Simulation summary

crystal  space group  case  functional  remark  result
GaAl2Cr6B6  C2/m  -  PET-MAD-S 1.6 (machine-learned potential)  -  volume per atom 9.3 Å³ per atom
GaAlIn2P2As2  Cmm2  -  rMS-RPBEl  doubtful: it includes the strain energy of another functional's geometry  ΔE relative to the P2 configuration 0.137 meV atom⁻¹
HfMo5  Cmmm  -  hybrid DFT (HSE06)  -  volume per atom 16.1 Å³ per atom
C2H6Br5SeTa  Cmc21  at 4 GPa  rVV10  -  volume per atom 16.6 Å³ per atom
AlZnNiSc  F-43m  -  HSE12  -  elastic stiffness coefficient c44 69.10 GPa; Poisson's ratio from the Hill-averaged bulk and shear moduli 0.306; polycrystalline longitudinal elastic wave velocity vl 5.755 km s⁻¹; vt (polycrystal) 3.040 km s⁻¹; θD from the mean sound velocity 412.2 K
Ba2Ca2As2O  I4/mmm  -  hybrid DFT (HSE06)  -  calculated lowest direct band-gap energy E_dir 1.167 eV
Ni3CoRu6  P4mm  -  vdW-DF-cx  doubtful  magnetic moment per atom 0.09 μB/atom
Sn6CSe2  C2/m  -  DFT-PBEsol  -  first-shell ⟨d⟩ at the Sn site 2.718 Å
LiSrTeF  P4/nmm  -  DFT (r2SCAN)  doubtful  electron effective mass m* 0.39 m₀
BeSnPBi  Cc  -  DFT-PBEsol  -  θD from the mean sound velocity 266.0 K
SrLi2S2  I41/amd  -  DFT (r2SCAN)  -  formation energy per atom -1.71 eV per atom
In3LiCo4  P4/mmm  -  DFT (r2SCAN)  -  volume per atom 14.3 Å³ per atom
Au5W  P-62m  -  MACE-MPA-0 (machine-learned potential)  -  volume per atom 17.3 Å³ per atom
IrCaNaH6  P42/mmc  -  optB88-vdW  -  formation energy per atom -0.68 eV per atom
Sn3Co2  P-4c2  -  DFT (r2SCAN)  -  density of electronic states g(E) within roughly 0.4 eV on either side of the Fermi level 0.491 states/eV per atom
Zr4BN3  Pm-3m  at 4 gigapascals  DFT (r2SCAN)  -  density of electronic states g(E) within roughly 0.2 eV on either side of the Fermi level 0.296 states/eV per atom
MgNi5Sn  P4/mmm  on the lattice of MgPd5Sn  hybrid DFT (HSE06)  -  density of electronic states g(E) within roughly 0.2 eV on either side of the Fermi level 0.361 states/eV per atom; degree of spin polarisation around EF -12.78 %; maximum local spin moment 0.946 μ_B
Ti2PtSe2Te4  P-6m2  in the PtMo2Se2Te4 lattice  mBEEF  -  density of electronic states g(E) within roughly 0.2 eV on either side of the Fermi level 0.558 states/eV per atom
Al2Ga2NSb3  C2  -  DFT-PBEsol  -  volume per atom 22.9 Å³ per atom
VGa2Mn3O8  C2/m  -  DFT (r2SCAN)  -  maximum local spin moment 4.430 μ_B
CdPt5Pd2  I4/mmm  -  r2SCAN+SOC  -  density of electronic states g(E) within roughly 0.2 eV on either side of the Fermi level 1.110 states/eV per atom
SnZnO3  I4/mcm  -  SevenNet-0 (machine-learned potential)  -  lowest ω_opt(Γ) (< 0 if imaginary) -286.4 cm⁻¹
C2GeSi  R3m  at 8 gigapascals  mTASK  -  density of electronic states g(E) within roughly 0.2 eV on either side of the Fermi level 0.211 states/eV per atom
KNdSe2  R-3m  -  hybrid DFT (HSE06)  -  maximum local spin moment 2.862 μ_B